DFT results

InGaZnO4 in the amorphous state, Ga atom (bonded to 4 O; 2.29 Å from the defect) at interstitial H (charge +1; as a hydroxyl; nearest metals Ga at 2.3 Å, Zn at 2.4 Å, Zn at 2.6 Å, In at 2.8 Å and In at 2.8 Å); HSE06 on r2SCAN geometries (remark: such values missed their lab check; a learned potential made the glass; includes a lasting rearrangement of the glass); ⁷¹Ga quadrupole coupling C_Q (eQV_zz/h) 15.3 MHz
bare Ru(0001) slab, reaction [C4H10O3P]H* + MoCl5 → [C4H10O3P]MoCl4* + HCl at a full inhibitor layer of butylphosphonic acid (bound by BuPO3H2 → PC4H10O3* + ½ H2; 5.7 per nm²), 1.57 nm² surface unit cell, gas-phase pressure of 10 Pa; transition-state theory on r2SCAN+rVV10 (remark: not checked against measurements; each molecule is taken to wait as the bound ion; from a constrained structure, not a true saddle; the reference layer relaxed to a lower form; with estimated vibrations); decadic logarithm of the reaction probability per incident molecule at 400 °C -24.1